{"compound": "As DB (neighbors: 2 Ga, 1 In) with Cl added, close to the interface between Al2O3 and In0.5Ga0.5As(110)", "system": "1.0 Å into the In0.5Ga0.5As from interface 2, the lower (110) face of In0.5Ga0.5As against Al2O3", "method": "DFT-HSE06", "remark": "one site in one model; shallow levels aren't counted; a lower structure may be missing; the passivant also bonds to other atoms; a nearby site is lower; a lower state of another sort isn't counted", "charge state stable throughout the band gap of In0.5Ga0.5As [e]": 0.00}
{"compound": "P vacancy near the pseudomorphic In0.5Ga0.5As/InP(001) interface", "system": "2.3 Å into the InP from interface 1, at a site bonded to 4 In", "method": "DFT-HSE06", "remark": "one site in one model; shallow levels aren't counted", "charge state stable throughout the band gap of In0.5Ga0.5As [e]": 1}